DFT results

Formula; Space group; Theory; Result
SmPN3; C2/c; r2SCAN; "⟨q_Bader⟩(Sm) 2.07 e; ⟨q_Bader⟩(P) 3.57 e; ⟨q_Bader⟩(N) -1.88 e"
Y5Rh6Zn; Immm; r2SCAN; "⟨q_Bader⟩(Y) 1.60 e; ⟨q_Bader⟩(Rh) -1.36 e; ⟨q_Bader⟩(Zn) 0.14 e"
C14H10Cl2N2; P21/c; r2SCAN+rVV10; "⟨q_Bader⟩(C) 0.10 e; ⟨q_Bader⟩(H) 0.07 e; ⟨q_Bader⟩(N) -0.83 e; ⟨q_Bader⟩(Cl) -0.26 e"
Sr3Co2O6; C2/c; r2SCAN+U; "⟨q_Bader⟩(Sr) 1.58 e; ⟨q_Bader⟩(Co) 1.51 e; ⟨q_Bader⟩(O) -1.29 e"
LaCu2Sn2; P4/nmm; r2SCAN; "⟨q_Bader⟩(La) 1.51 e; ⟨q_Bader⟩(Cu) -0.42 e; ⟨q_Bader⟩(Sn) -0.33 e"
Ca2Zn; C2/m; r2SCAN; "⟨q_Bader⟩(Ca) 1.04 e; ⟨q_Bader⟩(Zn) -2.08 e"
Tl2CdBr2Cl2; Ama2; r2SCAN+rVV10; "⟨q_Bader⟩(Tl) 0.73 e; ⟨q_Bader⟩(Cd) 1.08 e; ⟨q_Bader⟩(Br) -0.60 e; ⟨q_Bader⟩(Cl) -0.67 e"
Ba6Pt2HI3; C2/m; r2SCAN+rVV10; "⟨q_Bader⟩(Ba) 1.20 e; ⟨q_Bader⟩(Pt) -1.89 e; ⟨q_Bader⟩(H) -0.83 e; ⟨q_Bader⟩(I) -0.86 e"